* HfO2(001) (Pbca)/C-type Lu2O3(100) interface: r²SCAN+rVV10 work of separation 2.19 J/m², shortest distance across 2.04 Å, interface dipole 0.46 eV